Calculated properties

## ordered ZnTe₀.₈S₀.₂ in R3m, No. 160
the study of doping limits (r²SCAN, against HSE06's band edges) results
p-type Fermi-level pinning energy above the valence-band maximum: -0.31 eV
n-type doping limit below the CBM: -0.22 eV

## Mg3BN3 in P4/mmm
DD-r²SCANH results
smallest vertical gap relative to the band gap Eg, both from DD-r2SCANH: 0.23 eV

## BiLiSe₂ in R3̄m, No. 166
r²SCAN+rVV10 results
net magnetization: 0.00 μB per atom

## LiIr4Al3 in I4/mmm, (001) surface
r²SCAN+rVV10 results
surface energy: 2.74 J/m2

## O₁₇Ra₉Sn₄ in I4̄, No. 82
HSE06 results
calculated minimum direct band gap: 3.29 eV

## K3TaTe4 in Cmc21
r²SCAN+rVV10 results
heat of formation: -0.93 eV atom⁻¹

## ordered HfOs₂Sn₀.₅Si₀.₅ (113) surface in P4/mmm, No. 123
r2SCAN results
surface energy: 2.44 J/m2

## Ir₂Ru₃V in P6̄2m, No. 189
r2SCAN results
net magnetization: 0.00 μB per atom

## In₃Nb₄O₈ in P6̄m2, No. 187
r²SCAN+rVV10 results
net magnetization: 0.00 μB per atom

## Cl₅RbZr₄ in P2/c, No. 13
r²SCAN+rVV10 results
volume per atom: 24.9 Å³/atom

## PbSc2Se4 in Pnma
an optimally tuned hybrid (PBE-based, with a spin-orbit correction) results
offset of the lowest direct gap above the band gap, calculated with the optimally tuned hybrid: 0.33 eV

## Cd2Zn in P-3m1, (11-20) surface
r²SCAN+rVV10 results
workfunction: 4.08 eV

## ordered K₀.₅Li₀.₅Sn in P1̄, No. 2
r²SCAN+rVV10 results
bulk modulus: 16 GPa

## Al₇Ti₃ in C2/m, No. 12
r2SCAN results
D_calc: 3.52 g cm⁻³
E_hull (compound itself excluded from the hull): 13 meV/atom
cohesive energy (E_coh): 4.37 eV atom⁻¹
density of states at the Fermi level: 0.47 per eV per atom

## C₃NV₄ in R3̄m, No. 166
r2SCAN results
calculated bandgap: 0.00 eV

## Zn7Ga2 in P-31m
r2SCAN results
heat of formation: 0.06 eV atom⁻¹